Calculated properties

- GeSi$_{3}$C$_{3}$Sn in R3m: DFT (PBEsol) lowest optical phonon at the zone centre (negative if imaginary) 61.40 cm⁻¹
- α-GeSe in Pnma, atomically thin sheet, layer number N = 1: DFT-LDA (remark: doubtful: it includes the strain energy of another functional's geometry) formation energy -0.10 eV per atom
- PbFBr in P4/nmm, sheet, 1 layer: rev-vdW-DF2 formation energy -1.79 eV per atom
- (11$\bar{2}$0)-oriented TiHfCN surface in R3m, 9.5-Å-thick slab: r2SCAN+SOC work function 3.24 eV
- CoNiSi in F$\bar{4}$3m, Al-for-Ni substitution, 1-in-8 replacement: DFT (PBEsol) (remark: doubtful) net spin moment of the cell 9.502 μB
- SiO$_{2}$, (001) surface slab, around 8 angstroms thick, outermost silicon swapped out for germanium: DFT (PBE) ionization potential 6.26 eV
- HfZrTi2O8 in I-4: MACE-MPA-0+D3(BJ) (machine-learned potential) formation energy -3.44 eV per atom
- InAl2PAs2 in Cm: DFT (PBEsol) (remark: doubtful) hole mass (harmonic mean over directions) 0.213 m_e
- ordered PbSe$_{0.75}$Te$_{0.25}$ in C2/m: PET-OMat-S (machine-learned potential) volume 31.3 Å³ per atom
- Fe$_{2}$CoNi in P4/mmm, Li-for-Ni substitution, dopant: Li, 25%: DFT-LDA spin polarisation near the Fermi level -57.55 %, net spin moment of the cell 28.8 μB, largest spin moment on one atom 2.481 μB
- ordered Rb$_{1.5}$K$_{0.5}$HgO$_{2}$ in Amm2: MACE-MPA-0 (machine-learned potential) transverse speed of sound in a polycrystal 1.626 km/s, elastic Debye temperature 184.9 K
- SnGeSb4S3Te5 in Pm: rev-vdW-DF2 formation energy -0.19 eV per atom
- TaW in Cmmm: DFT (r2SCAN) volume 16.8 Å³ per atom
- (11$\bar{2}$0)-oriented wurtzite InSb surface, 9.2-Å-thick slab: DFT (r2SCAN) mean distance to the nearest neighbour 2.815 Å, distance between the film's outermost nuclei 7.472 Å, shortest distance between two atoms 2.800 Å
- ordered MoS$_{1.5}$Se$_{0.5}$ in C2/m, atomically thin sheet, 3-layer: r2SCAN+D3(BJ) (remark: doubtful) ionization potential 5.18 eV
- ordered Mg$_{0.5}$Zn$_{0.5}$O in P3m1, neutral vacant Zn site (site 1 of 3), 36 atoms per supercell, pure elements as reference: DFT (PBEsol) formation energy 5.72 eV
- Ga3AlIn2N6 in P31m: RPBE mean electron effective mass 0.15 electron masses
- InN in F-43m: hybrid DFT (HSE06) theoretical smallest direct gap 0.387 eV [observed: band gap 0.61 eV (zincblende, direct)]
- AlN in F$\bar{4}$3m: PBEsol0 theoretical widest gap near the Fermi level 5.192 eV, theoretical gap between filled and empty levels 5.192 eV [observed: band gap 5.34 eV (zinc blende, indirect)]
- Ti$_{3}$SeS$_{2}$ in P$\bar{6}$m2, Mn-for-Ti substitution (next to 3 S and 3 Se), 1-in-12 replacement: DFT (PBE) lattice constant a 3.322 Å, lattice constant c 9.844 Å, mean distance from the doped site to its 6 nearest neighbours 2.560 Å, change in volume per atom 0.206 %
- AgCuIn$_{4}$ in I422: DFT (PBE) lattice constant a 6.893 Å, lattice constant c 5.530 Å
- ordered Sn$_{0.5}$Ge$_{0.5}$Sb$_{2}$Te$_{4}$ in Cm: HSE06@PBE (remark: doubtful: the step to a band edge, which was taken from another method's bands, may not hold here) theoretical smallest direct gap 0.266 eV
- ordered InP$_{0.75}$Sb$_{0.25}$ in P$\bar{4}$3m: B3LYP theoretical band gap 1.02 eV
- (001)-oriented Ni$_{2}$Cu$_{3}$ surface in C2/m, 7.9-Å-thick slab: DFT-LDA work function 4.83 eV
- WSSe in P$\bar{6}$m2, neutral vacant W site (next to 6 S), 24 atoms per supercell, pure elements as reference: PBE+D3(BJ) formation energy 6.31 eV
- ordered Sn$_{0.5}$Si$_{1.5}$GeC in P3m1, neutral vacant Ge site (3-fold site), calculated in a cell of 32 atoms: DFT (PBE) density of states within about 0.4 eV of the Fermi level 0.178 states/eV per atom
- HfMoN$_{2}$ in P$\bar{6}$m2: DFT (PBEsol) (remark: without LO-TO splitting) highest zone-center phonon frequency 538 cm⁻¹
- MoGe2 in Pnma, (010) surface, 7.0 Å film: PET-OMAD-S (machine-learned potential) surface energy 2.01 J/m²
- ScNbSiGe in Pmc2$_{1}$: DFT (PBEsol) density of states within about 0.2 eV of the Fermi level 0.258 states/eV per atom
- HfWO4 in Cmmm, Sb substituting for W, under -1% of biaxial strain in the (001) plane ({001} on the underlying tetragonal axes), 25% Sb: DFT (PBE) lattice constant a 6.759 Å, lattice constant b 6.931 Å, lattice constant c 3.181 Å, mean distance from the doped site to its 6 nearest neighbours 2.251 Å, change in volume per atom 2.501 %
- (010)-oriented SnGeSb$_{2}$Se$_{2}$Te$_{3}$ surface in Cm, 8.9-Å-thick slab: rev-vdW-DF2 (remark: doubtful: it includes the strain energy of another functional's geometry) surface energy 0.35 J/m²
- MnWO4 in P2/c: PW91 net magnetic moment 0.83 μB per atom